| Compound | Space group | System | Functional | Remark | Result |
|---|---|---|---|---|---|
| InGaAlN₃ | P3m1 | - | PET-MAD-S 1.6 (machine-learned potential) | - | elastic stiffness coefficient c44 71.03 GPa; isotropic Poisson ratio (VRH) 0.288; theoretical Vickers hardness (Hv, empirical model) 13.21 GPa; speed of sound (longitudinal, polycrystalline) 7.208 km s⁻¹; speed of sound (shear waves, polycrystal) 3.932 km s⁻¹; θD from the mean sound velocity 564.0 K |
| Pb₂ZrTiO₆ (PZT 50/50) | R3m | - | DFT (r2SCAN) | doubtful: the cell is unstable against strain in DFT | elastic stiffness coefficient c44 16.46 GPa; isotropic Poisson ratio (VRH) 0.384; speed of sound (longitudinal, polycrystalline) 4.675 km s⁻¹; speed of sound (shear waves, polycrystal) 2.031 km s⁻¹; θD from the mean sound velocity 286.7 K |
| Ga₃BP₄ | R3m | - | MACE-MPA-0+D3(BJ) (machine-learned potential) | - | elastic stiffness coefficient c44 39.08 GPa; isotropic Poisson ratio (VRH) 0.306; theoretical Vickers hardness (Hv, empirical model) 6.417 GPa; speed of sound (longitudinal, polycrystalline) 6.175 km s⁻¹; speed of sound (shear waves, polycrystal) 3.267 km s⁻¹; θD from the mean sound velocity 415.4 K |
| chalcopyrite CdSnSb₂ | - | - | DFT (r2SCAN) | - | elastic stiffness coefficient c44 27.14 GPa; isotropic Poisson ratio (VRH) 0.294; speed of sound (longitudinal, polycrystalline) 3.511 km s⁻¹; speed of sound (shear waves, polycrystal) 1.896 km s⁻¹; θD from the mean sound velocity 192.9 K |
| Mg₃ZnSi₂O₈ | R-3m | - | rigid-ion Morse (force field) | - | elastic stiffness coefficient c44 95.86 GPa |
| Ga₃PAs₂ | I-4m2 | on the lattice of In3PAs2 | DFT-PBE | doubtful | elastic stiffness coefficient c44 29.60 GPa; isotropic Poisson ratio (VRH) -0.020; speed of sound (longitudinal, polycrystalline) 3.783 km s⁻¹; speed of sound (shear waves, polycrystal) 2.701 km s⁻¹; θD from the mean sound velocity 284.9 K |
| GePbCSn | P-4m2 | - | PET-OMat-S (machine-learned potential) | - | elastic stiffness coefficient c44 32.28 GPa |
| GaIn₂PAs₂ | P3m1 | - | DFT-PBEsol | - | elastic stiffness coefficient c44 27.88 GPa; isotropic Poisson ratio (VRH) 0.284; theoretical Vickers hardness (Hv, empirical model) 4.752 GPa; speed of sound (longitudinal, polycrystalline) 4.465 km s⁻¹; speed of sound (shear waves, polycrystal) 2.454 km s⁻¹; θD from the mean sound velocity 276.9 K |
| Ga₈Te₂Se₃S₃ | P3m1 | - | MACE-MPA-0+D3(BJ) (machine-learned potential) | - | elastic stiffness coefficient c44 13.51 GPa |
| ordered Sn₀.₅Ge₀.₂₅Si₀.₂₅ | P-4m2 | - | GFN1-xTB (tight binding) | - | elastic stiffness coefficient c44 19.23 GPa; isotropic Poisson ratio (VRH) 0.388; theoretical Vickers hardness (Hv, empirical model) 2.392 GPa; speed of sound (longitudinal, polycrystalline) 4.157 km s⁻¹; speed of sound (shear waves, polycrystal) 1.775 km s⁻¹; θD from the mean sound velocity 196.9 K |
| CsCl-type LiPb | - | - | DFT-PBE | - | elastic stiffness coefficient c44 14.72 GPa; isotropic Poisson ratio (VRH) 0.329; speed of sound (longitudinal, polycrystalline) 2.515 km s⁻¹; speed of sound (shear waves, polycrystal) 1.270 km s⁻¹; θD from the mean sound velocity 149.7 K |
| CsLiTeO4 | I-4 | - | PET-MAD-S 1.6 (machine-learned potential) | - | elastic stiffness coefficient c44 7.21 GPa |